Simulation summary

Q: What does rev-vdW-DF2 give for Rh-for-Si substitution at one site in the top plane of the Si-terminated hexagonal MoSi2(10-11) surface?
A: The height of Rh above the clean surface's top atoms is 0.13 Å, the displacement of Rh from the lattice site is 0.23 Å, the distance from Rh to the nearest Si is 2.30 Å, the distance from Rh to the nearest Mo is 2.71 Å, the Bader charge of Rh is -0.54 e and the largest displacement of a host atom is 0.11 Å.

Q: What does rev-vdW-DF2 give for Rh_Si in NbSi2(10-12) (Si termination, depth 1.9 Å)?
A: The height of Rh above the clean surface's top atoms is -1.85 Å, the displacement of Rh from the lattice site is 0.09 Å, the distance from Rh to the nearest Si is 2.48 Å, the distance from Rh to the nearest Nb is 2.64 Å, the Bader charge of Rh is -0.93 e and the largest displacement of a host atom is 0.14 Å.